orthorhombic ZnHgS₂ (Pmn2₁); r2SCAN; mean atomic volume 23.5 A^3/atom
rhombohedral Al₅AsSb₄ (R3m), under an applied pressure of 6 GPa; PBEsol; mean atomic volume 25.5 A^3/atom
monoclinic BaPbTi₃O₈ (Cm); HSE06; mean atomic volume 14.4 A^3/atom
trigonal Ti₆In₂N (P3̄m1); vdW-DF2; mean atomic volume 17.3 A^3/atom